Calculated properties

At the DFT (LDA) level, Rb2AlGaO4 [I-4m2] (remark: doubtful: it includes the strain energy of another functional's geometry) shows a mixing energy relative to RbAlO2 and RbGaO2 in the Fd-3m structure of -3.585 meV atom⁻¹.